{"compound": "strontium yttrium ruthenate (Sr2YRuO6)", "space_group": "P21/c, No. 14", "method": "HSE06", "calculated bandgap [eV]": 2.39}
{"compound": "La3Ir2Pd2Si4", "space_group": "Immm", "method": "r2SCAN", "calculated bandgap [eV]": 0.00}
{"compound": "BaYTe2 (barium yttrium telluride)", "space_group": "R3m, No. 160", "method": "r2SCAN+rVV10", "calculated bandgap [eV]": 0.00}
{"compound": "Ba2TlSbO6", "space_group": "Fm-3m, No. 225", "method": "HSE06", "calculated bandgap [eV]": 1.12}
{"compound": "orthorhombic sodium tetrafluoroborate", "method": "HSE06", "calculated bandgap [eV]": 10.54}
{"compound": "Pd5Te", "space_group": "C2/m", "method": "r2SCAN", "calculated bandgap [eV]": 0.00, "measured": "Pd5Te (phase not stated): band gap = 0 eV (a metal, no gap)"}
{"compound": "Sc4Ti3O12 (scandium titanium oxide)", "space_group": "P-1, No. 2", "method": "HSE06", "calculated bandgap [eV]": 4.53}
{"compound": "LiEuYS3 (lithium europium yttrium sulfide)", "space_group": "C2/m, No. 12", "method": "HSE06", "calculated bandgap [eV]": 0.88}
{"compound": "Ga2ZnTe2S2", "space_group": "P1, No. 1", "method": "HSE06", "calculated bandgap [eV]": 2.39}
{"compound": "K3Bi3ZrS8 (potassium bismuth zirconium sulfide)", "space_group": "R-3m, No. 166", "method": "HSE06", "calculated bandgap [eV]": 2.52}
{"compound": "Y6CSe3S2", "space_group": "C2/m", "method": "HSE06", "calculated bandgap [eV]": 0.00}
{"compound": "parapierrotite (TlSb5S8)", "method": "HSE06", "calculated bandgap [eV]": 2.15}
{"compound": "Zr2PdC (zirconium palladium carbide)", "space_group": "Cmcm, No. 63", "method": "r2SCAN", "calculated bandgap [eV]": 0.00}
{"compound": "BaCa2LaPd intermetallic", "space_group": "P4/mmm, No. 123", "method": "r2SCAN", "calculated bandgap [eV]": 0.00}
{"compound": "GdRu2Ge2 (gadolinium ruthenium germanide)", "space_group": "I4/mmm, No. 139", "method": "r2SCAN", "calculated bandgap [eV]": 0.00}
{"compound": "MgRuPdSn intermetallic", "space_group": "F-43m, No. 216", "method": "HSE06", "calculated bandgap [eV]": 0.00}
{"compound": "Nb2VSe6 (niobium vanadium selenide)", "space_group": "P-1, No. 2", "method": "HSE06", "calculated bandgap [eV]": 0.27}
{"compound": "Ni3GeSe2S2", "space_group": "C2, No. 5", "method": "HSE06", "calculated bandgap [eV]": 0.86}
{"compound": "KCdCrF6 (potassium cadmium chromium fluoride)", "space_group": "P-31c, No. 163", "method": "HSE06", "calculated bandgap [eV]": 5.63}
{"compound": "Cs2TcF7 (cesium technetium fluoride)", "space_group": "C2/c, No. 15", "method": "HSE06", "calculated bandgap [eV]": 3.89}
{"compound": "Ba5Sb2O11", "space_group": "C2/c, No. 15", "method": "HSE06", "calculated bandgap [eV]": 4.60}
{"compound": "NbSbF10", "space_group": "P-1, No. 2", "method": "HSE06", "calculated bandgap [eV]": 7.02}
{"compound": "C38H30N2O2", "space_group": "P-1, No. 2", "method": "HSE06", "calculated bandgap [eV]": 2.91}
{"compound": "Ca5Ni17Ge8 (calcium nickel germanide)", "space_group": "Amm2, No. 38", "method": "r2SCAN", "calculated bandgap [eV]": 0.00}